Calculations on K migration by the vacancy mechanism in Ru2Al3 (I4/mmm) (on Al's site, paired with a vacancy of Al) with RPBE on r2SCAN geometries (remark: the same calculation in r2SCAN missed its lab check; an upper bound) yield a Q at fixed vacancy concentration of 0.88 eV.
With PBEsol on r2SCAN geometries, we obtain for vacancy-mediated palladium diffusion in RhSi (#62) (Rh-site species + V_Rh pair, cell setting with b < a < c) (remark: the same calculation in r2SCAN missed its lab check; an upper bound) a Q at fixed vacancy concentration of 2.87 eV.